crystal & case & functional & remark & net s spin on the atom (in its PAW sphere) [electrons] & net p spin on the atom (in its PAW sphere) [electrons] & net d spin on the atom (in its PAW sphere) [electrons] \\
\hline
amorphous InGaZnO4 of low density (5.24 g/cm³) & Ga atom (neighbours O at 1.85, 1.86, 1.88 and 1.91 Å; nearest metal Ga at 3.00 Å; 4.52 Å from the defect) at an O vacancy (charge +1; the missing O was bonded to 2 Ga and 1 Zn; nearest metals Ga at 1.6 Å, Ga at 1.8 Å, Zn at 2.0 Å, Zn at 3.1 Å and Ga at 3.7 Å) & HSE06 on r2SCAN geometries & a learned potential made the glass; this form is never the stable one in HSE06 & 0.003 & 0.004 & 0.002 \\